Calculated properties

r2SCAN+rVV10 predicts that a neutral Ge vacancy in SrRhGeSi2 (space group I4mm) (25-atom cell, from the pure elements) has a formation energy E$_f$ of 1.72 eV.
DFT-PBEsol gives neutral Pb$_{Pd}$ in TiPdPb (space group F$\bar{4}$3m, No. 216) (24-atom cell, from the pure elements) (remark: doubtful) a formation energy E$_f$ of 4.30 eV.
DFT-HSE06 predicts that neutral V$_{Se}$ (3-fold site) in NaAlSe$_2$ (space group C2/m, No. 12) (32-atom cell, from the pure elements) has a formation energy E$_f$ of 3.55 eV.
DFT (LDA) gives a neutral Hg vacancy in Na2HgSe2 (space group I4/mmm) (25-atom cell, from the pure elements) (remark: doubtful: it includes the strain energy of another functional's geometry) a formation energy E$_f$ of 2.50 eV.
DFT-r2SCAN gives a neutral N interstitial in Sr3PtSn3 (space group P-1) (28-atom cell, from the pure elements) a formation energy E$_f$ of 0.30 eV.
DFT-r2SCAN predicts that neutral In$_{Br}$ (4-fold site) in SrInClBr$_2$ (space group P2$_1$/m, No. 11) (30-atom cell, from the pure elements) (remark: doubtful: the cell, or its vacuum, may be too small for this result) has a formation energy E$_f$ of 3.59 eV.
optB88-vdW predicts that neutral V$_{Au}$ (next to 1 Au, 5 Hf and 4 Rh) in Hf$_2$RhAu$_3$ (space group P4mm, No. 99) (24-atom cell, from the pure elements) (remark: doubtful: it includes the strain energy of another functional's geometry) has a formation energy E$_f$ of 1.81 eV.
DFT-r2SCAN predicts that a neutral Y-on-Sc antisite (site 1 of 2) in YSc7N8 (space group Fm-3m) (32-atom cell, from the pure elements) has a formation energy E$_f$ of 0.85 eV.
MS0 predicts that neutral V$_{Pd}$ in TaPdCu$_4$ (space group F$\bar{4}$3m, No. 216) (24-atom cell, from the pure elements) (remark: doubtful: it includes the strain energy of another functional's geometry) has a formation energy E$_f$ of 3.44 eV.
SevenNet-0 (machine-learned potential) predicts that neutral Ir$_{Si}$ (next to 8 Ru) in Ru$_7$IrSi$_8$ (space group Fmmm, No. 69) (32-atom cell, from the pure elements) has a formation energy E$_f$ of 0.93 eV.
SevenNet-l3i5 (machine-learned potential) gives a neutral As-on-Ag antisite in SrCaAg2As2 (space group P-3m1) (24-atom cell, from the pure elements) a formation energy E$_f$ of 0.75 eV.
DFT-r2SCAN predicts that neutral V$_{P}$ (site 8 of 8) in ordered In$_{0.375}$Ga$_{0.125}$Al$_{0.5}$P (space group P3m1, No. 156) (48-atom cell, from the pure elements) has a formation energy E$_f$ of 4.64 eV.
HSE06+D3(BJ) predicts that a neutral C vacancy in HgC4N2H4Br2 (space group C2/m) (26-atom cell, from the pure elements) (remark: doubtful: it includes the strain energy of another functional's geometry) has a formation energy E$_f$ of 3.06 eV.
optB86b-vdW predicts that neutral V$_{La}$ (next to 6 B, 2 La and 12 Ni) in LaNi$_3$GaB (space group P$\bar{3}$1m, No. 162) (36-atom cell, from the pure elements) (remark: doubtful: it includes the strain energy of another functional's geometry) has a formation energy E$_f$ of 1.75 eV.
SG4 gives neutral Ta$_{Nb}$ (site 4 of 5) in TaNb$_5$As$_2$P$_4$ (space group Cm, No. 8) (36-atom cell, from the pure elements) (remark: doubtful: it includes the strain energy of another functional's geometry) a formation energy E$_f$ of 0.22 eV.
DFT-r2SCAN gives neutral Vac$_{Fe}$ in ScVFe$_4$ (space group F$\bar{4}$3m, No. 216) (24-atom cell, from the pure elements) (remark: doubtful) a formation energy E$_f$ of 2.23 eV.
r2SCAN+rVV10 gives neutral V$_{Ag}$ (8-fold site) in Ca$_2$Ag$_3$Ga$_4$Al (space group P$\bar{4}$m2, No. 115) (30-atom cell, from the pure elements) a formation energy E$_f$ of 1.25 eV.
BEEF-vdW predicts that neutral interstitial Se in Ge6SSeTe4 (space group Pm) (24 atoms per supercell, pure elements as reference) (remark: doubtful: it includes the strain energy of another functional's geometry) has a formation energy E$_f$ of 1.53 eV.
DFT (LDA) predicts that a neutral Nb vacancy in NbOBr3 (space group P-421m) (40-atom cell, from the pure elements) (remark: doubtful: it includes the strain energy of another functional's geometry) has a formation energy E$_f$ of 8.38 eV.
MACE-MPA-0 (machine-learned potential) gives a neutral Ni vacancy in YNi2In (space group P63/mmc) (32-atom cell, from the pure elements) a formation energy E$_f$ of 0.59 eV.
r2SCAN+SOC predicts that neutral V$_{N}$ (next to 3 Mg, 2 Ta and 1 Ti) in Mg$_4$Ta$_3$TiN$_8$ (space group R$\bar{3}$m, No. 166) (32-atom cell, from the pure elements) (remark: doubtful: it includes the strain energy of another functional's geometry) has a formation energy E$_f$ of 3.61 eV.
PET-MAD-S 1.6 (machine-learned potential) gives neutral Ga$_{Ag}$ in CaAg$_3$Ga$_2$ (space group P6/mmm, No. 191) (36-atom cell, from the pure elements) a formation energy E$_f$ of 0.01 eV.
SevenNet-l3i5 (machine-learned potential) gives a neutral Si-on-Ge antisite (next to 4 Si) in Sn3Ge2Si3 (space group P3m1) (32-atom cell, from the pure elements) a formation energy E$_f$ of 0.06 eV.
N12 gives a neutral N interstitial in Co2Sb3 (space group R-3c) (30-atom cell, Co-rich) (remark: doubtful: it includes the strain energy of another functional's geometry) a formation energy E$_f$ of 1.59 eV.